Compound & Symmetry & Case & Method & Remark & Result \\
\hline
MnSn2Se3S3 & Cm & - & PBEsol+DMFT & - & highest long-lived on-site d-electron moment in the paramagnetic (PM) phase 3.455 μ_B; largest instantaneous d-shell magnetic moment 3.658 μ_B \\
RhFeMnGe & F-43m & under biaxial strain of -2.4% in the (111) plane & PBEsol+DMFT & - & highest long-lived on-site d-electron moment in the paramagnetic (PM) phase 3.380 μ_B; largest instantaneous d-shell magnetic moment 3.572 μ_B \\
Rh2CrTe4 & C2/m & under biaxial strain of -3% in the (100) plane & PBEsol+DMFT & - & highest long-lived on-site d-electron moment in the paramagnetic (PM) phase 3.184 μ_B; largest instantaneous d-shell magnetic moment 3.452 μ_B \\
ilmenite TiNiO3 & R-3 & under an applied pressure of 12 GPa & PBEsol+DMFT & - & highest long-lived on-site d-electron moment in the paramagnetic (PM) phase 1.821 μ_B; largest instantaneous d-shell magnetic moment 1.875 μ_B \\
NbIr2 & C2/m & - & PBEsol+DMFT & - & highest long-lived on-site d-electron moment in the paramagnetic (PM) phase 0.069 μ_B; largest instantaneous d-shell magnetic moment 1.706 μ_B; quasi-particle mass in units of the bare band mass 1.033 \\
Al7Ni2Co3Pt2 & P2/m & [010], [100] shear strain component = +4.5% & PBEsol+DMFT & - & highest long-lived on-site d-electron moment in the paramagnetic (PM) phase 0.381 μ_B; largest instantaneous d-shell magnetic moment 1.345 μ_B; quasi-particle mass in units of the bare band mass 1.499 \\
WNb2ZrC4 & C2/m & - & PBEsol+DMFT & - & highest long-lived on-site d-electron moment in the paramagnetic (PM) phase 0.063 μ_B; largest instantaneous d-shell magnetic moment 1.655 μ_B; quasi-particle mass in units of the bare band mass 1.030 \\
Fe3S4 & R-3m & - & PBEsol+DMFT & - & highest long-lived on-site d-electron moment in the paramagnetic (PM) phase 2.821 μ_B; largest instantaneous d-shell magnetic moment 3.012 μ_B \\
Cu4Ni3Mo & P-4m2 & - & PBEsol+DMFT & - & highest long-lived on-site d-electron moment in the paramagnetic (PM) phase 0.647 μ_B; largest instantaneous d-shell magnetic moment 1.905 μ_B; quasi-particle mass in units of the bare band mass 1.481 \\
GaZnRuIr & F-43m & - & PBEsol+DMFT & - & highest long-lived on-site d-electron moment in the paramagnetic (PM) phase 0.207 μ_B; largest instantaneous d-shell magnetic moment 1.438 μ_B; quasi-particle mass in units of the bare band mass 1.169 \\
CoPt2Ni5 & I4/mmm & -0.75% uniaxial strain along [001] & PBEsol+DMFT & - & highest long-lived on-site d-electron moment in the paramagnetic (PM) phase 1.588 μ_B; largest instantaneous d-shell magnetic moment 1.860 μ_B \\
CoPt3Ti3Al & C222 & on the lattice of CoAg3Ti3Al & PBEsol+DMFT & - & highest long-lived on-site d-electron moment in the paramagnetic (PM) phase 0.214 μ_B; largest instantaneous d-shell magnetic moment 1.610 μ_B; quasi-particle mass in units of the bare band mass 1.232 \\
Cr3W3C2N4 & P3m1 & - & PBEsol+DMFT & - & highest long-lived on-site d-electron moment in the paramagnetic (PM) phase 2.755 μ_B; largest instantaneous d-shell magnetic moment 3.013 μ_B \\
Pt3Fe & R-3m & - & PBEsol+DMFT & - & highest long-lived on-site d-electron moment in the paramagnetic (PM) phase 2.756 μ_B; largest instantaneous d-shell magnetic moment 2.939 μ_B \\
SnCo2Fe & P4/mmm & - & PBEsol+DMFT & - & highest long-lived on-site d-electron moment in the paramagnetic (PM) phase 2.538 μ_B; largest instantaneous d-shell magnetic moment 2.732 μ_B \\
RhCoMnHf & F-43m & uniaxially strained by +1% along [001] & PBEsol+DMFT & - & highest long-lived on-site d-electron moment in the paramagnetic (PM) phase 3.852 μ_B; largest instantaneous d-shell magnetic moment 3.964 μ_B \\
Co7Ag & Fmm2 & - & PBEsol+DMFT & - & highest long-lived on-site d-electron moment in the paramagnetic (PM) phase 0.928 μ_B; largest instantaneous d-shell magnetic moment 1.647 μ_B; quasi-particle mass in units of the bare band mass 2.470 \\
CoCd6 & R-3 & - & PBEsol+DMFT & - & highest long-lived on-site d-electron moment in the paramagnetic (PM) phase 0.584 μ_B; largest instantaneous d-shell magnetic moment 1.413 μ_B; quasi-particle mass in units of the bare band mass 1.633 \\
Mo2WS6 & P-6m2 & - & PBEsol+DMFT & - & highest long-lived on-site d-electron moment in the paramagnetic (PM) phase 0.000 μ_B; largest instantaneous d-shell magnetic moment 1.725 μ_B \\
Ir3Fe & P63/mmc & constrained to the MoIr3 lattice & PBEsol+DMFT & - & highest long-lived on-site d-electron moment in the paramagnetic (PM) phase 1.707 μ_B; largest instantaneous d-shell magnetic moment 2.401 μ_B; quasi-particle mass in units of the bare band mass 2.066 \\
Pd2Mn & Cmcm & - & PBEsol+DMFT & not the ground state & highest long-lived on-site d-electron moment in the paramagnetic (PM) phase 3.983 μ_B; largest instantaneous d-shell magnetic moment 4.071 μ_B \\
InPt4Fe3 & Pmmm & - & PBEsol+DMFT & - & highest long-lived on-site d-electron moment in the paramagnetic (PM) phase 2.641 μ_B; largest instantaneous d-shell magnetic moment 2.832 μ_B \\
Sn3VS7Se & P3m1 & under biaxial strain of -1% in the (0001) plane & PBEsol+DMFT & - & highest long-lived on-site d-electron moment in the paramagnetic (PM) phase 1.235 μ_B; largest instantaneous d-shell magnetic moment 2.012 μ_B; quasi-particle mass in units of the bare band mass 2.113 \\
AlRh2Ta & P4/mmm & uniaxially strained by -3% along [110] & PBEsol+DMFT & - & highest long-lived on-site d-electron moment in the paramagnetic (PM) phase 0.000 μ_B; largest instantaneous d-shell magnetic moment 1.185 μ_B; quasi-particle mass in units of the bare band mass 1.041 \\
Sc4PtPd2Zn & R-3m & - & PBEsol+DMFT & - & highest long-lived on-site d-electron moment in the paramagnetic (PM) phase 0.024 μ_B; largest instantaneous d-shell magnetic moment 0.742 μ_B; quasi-particle mass in units of the bare band mass 1.004 \\
Cu3NiCo4 & R-3m & under biaxial strain of -0.5% in the (10-10) plane & PBEsol+DMFT & - & highest long-lived on-site d-electron moment in the paramagnetic (PM) phase 0.929 μ_B; largest instantaneous d-shell magnetic moment 1.625 μ_B; quasi-particle mass in units of the bare band mass 2.386 \\
TaNb2MoCo8 & P3m1 & - & PBEsol+DMFT & - & highest long-lived on-site d-electron moment in the paramagnetic (PM) phase 0.422 μ_B; largest instantaneous d-shell magnetic moment 1.821 μ_B; quasi-particle mass in units of the bare band mass 1.491 \\
CoTe & I4/m & - & PBEsol+DMFT & - & highest long-lived on-site d-electron moment in the paramagnetic (PM) phase 0.260 μ_B; largest instantaneous d-shell magnetic moment 1.407 μ_B; quasi-particle mass in units of the bare band mass 1.565 \\
LaNiO2 & P4/mmm & at 15 GPa & PBEsol+DMFT & - & highest long-lived on-site d-electron moment in the paramagnetic (PM) phase 0.751 μ_B; largest instantaneous d-shell magnetic moment 1.080 μ_B; quasi-particle mass in units of the bare band mass 10.11 \\
Co4PtNi & P-6m2 & - & PBEsol+DMFT & - & highest long-lived on-site d-electron moment in the paramagnetic (PM) phase 1.001 μ_B; largest instantaneous d-shell magnetic moment 1.690 μ_B; quasi-particle mass in units of the bare band mass 2.387 \\
GaZnTi2 & P4/mmm & - & PBEsol+DMFT & - & highest long-lived on-site d-electron moment in the paramagnetic (PM) phase 0.351 μ_B; largest instantaneous d-shell magnetic moment 1.693 μ_B; quasi-particle mass in units of the bare band mass 1.386 \\
GaNiPd2 & P4/mmm & - & PBEsol+DMFT & doubtful: differences from other cells or methods may come from unequal k-meshes, smearings or other settings & highest long-lived on-site d-electron moment in the paramagnetic (PM) phase 0.701 μ_B; quasi-particle mass in units of the bare band mass 4.235 \\